First-principles data

[RPBE] a single Co adatom on Co(0001) with a quarter monolayer of O (remark: the added element's arrangement is assumed): distance to the nearest O atom (at its lowest site) = 1.86 Å, height above the clean surface's outermost atom (at its lowest site) = 0.58 Å, Bader charge (at its lowest site) = 0.69 e, magnitude of its Hirshfeld spin moment (at its lowest site) = 1.98 μB
[r2SCAN+rVV10] a single In adatom on bare α-quartz SiO2(0001), closed by siloxane bridges: distance to the nearest O atom (at the easiest hop's saddle) = 3.29 Å, height above the clean surface's outermost atom (at the easiest hop's saddle) = 2.86 Å, Bader charge (at the easiest hop's saddle) = 0.06 e, magnitude of its Hirshfeld spin moment (at the easiest hop's saddle) = 0.87 μB